| Compound | Symmetry | Case | Theory | Shortest F-Ti distance [Å] | Distance of F from the nearest ideal N site (a vacated one) [Å] |
|---|---|---|---|---|---|
| Ti2AlN | P63/mmc | F trapped at a vacancy of N, F next to 6 Ti | DFT (r2SCAN) | 2.21 | 0.00 |